| Compound | Space group | Method | CBM effective mass [m0] |
|---|---|---|---|
| Y3LiGeS7 | P6_3, hexagonal | r²SCAN | 0.79 |
| Rb5KO3 (rubidium potassium oxide) | P2/m, monoclinic | r2SCAN+rVV10 | 0.38 |